Computed values

r2SCAN+rVV10 with HSE06 band edges run on FeAl₆(001)/InGaN₂(010) [wurtzite (10-10)] interface (remark: this method failed a lab check: a barrier's change between two metals on one substrate) finished: Ec − EF at the interface = 0.15 eV, EF − Ev at the interface = 1.45 eV
r2SCAN+rVV10 with HSE06 band edges run on NiAl(110)/LaSb₅O₁₂(10-14) interface (remark: this method failed a lab check: a barrier's change between two metals on one substrate) finished: Ec − EF at the interface = 1.34 eV, EF − Ev at the interface = 3.37 eV